Calculated properties

At the HISS level, V_O near the interfaces of SiO2 on polar-terminated Al0.25Ga0.75N (4.4 Å into amorphous SiO2 from interface 1 (metal-polar Al0.25Ga0.75N(0001)/SiO2), site bonded to 2 Si) (remark: one site in one model; includes a wider rearrangement of the stack; not converged with the cell's size; the same calculation in HSE06 missed its lab check) shows a +2/+1 trap level above the Al0.25Ga0.75N valence band edge of 2.95 eV and a +1/0 trap level above the Al0.25Ga0.75N valence band edge of 3.79 eV.